Calculated properties

Co(tmeda)Cl2 adsorbed on Co/Si-terminated CoSi(100) precovered with 3.8 I per nm², 1.56 nm² cell, tmeda: tetramethylethylenediamine
functional: rev-vdW-DF2
remark: this method missed its lab check on clean surfaces; the search may have missed a lower arrangement of the layer; it binds differently on the clean surface
shift in adsorption energy vs. the clean surface (positive if weaker): 1.16 eV